HSE06 on r²SCAN geometries run on a-GaZnO (Ga:Zn = 5:1), Ga atom (bonded to 5 O; 3.21 Å from the defect) at an O vacancy (charge 0; the missing O was bonded to 2 Ga and 1 Zn; nearest metals Zn at 1.6 Å, Ga at 1.7 Å, Ga at 1.7 Å, Ga at 3.2 Å and Ga at 3.7 Å) (remark: such values missed their lab check; a learned potential made the glass) finished: C_Q(⁷¹Ga) = 9.1 MHz
r²SCAN run on a-InGaO (In:Ga = 1:5), Ga atom (bonded to 4 O; to 5 O without the defect; 3.16 Å from the defect) at interstitial H (charge +1; as a hydroxyl; nearest metals Ga at 2.3 Å, Ga at 2.5 Å, Ga at 2.5 Å, Ga at 2.7 Å and Ga at 3.2 Å) (remark: such values missed their lab check; a learned potential made the glass) finished: C_Q(⁷¹Ga) = -23.6 MHz, EFG asymmetry parameter η = 0.74
HSE06 on r²SCAN geometries run on In-Ga-Zn oxide (amorphous, 1:4:1 metal atomic ratio), Ga atom (bonded to 4 O; to 5 O without the defect; 3.45 Å from the defect) at an O vacancy (charge +2; the missing O was bonded to 1 In, 1 Ga and 1 Zn; nearest metals Ga at 2.0 Å, Zn at 2.3 Å, In at 2.8 Å, Ga at 3.1 Å and Zn at 3.1 Å) (remark: such values missed their lab check; a learned potential made the glass; includes a lasting rearrangement of the glass) finished: C_Q(⁷¹Ga) = 21.3 MHz
LAK on r²SCAN geometries run on glassy Ga2O3, Ga atom (bonded to 5 O; 2.40 Å from the defect) at interstitial H (charge -1; as a hydroxyl; nearest metals Ga at 2.4 Å, Ga at 2.6 Å, Ga at 2.8 Å, Ga at 2.8 Å and Ga at 2.9 Å) (remark: such values missed their lab check; a learned potential made the glass; metals trap two of the electrons) finished: C_Q(⁷¹Ga) = 15.2 MHz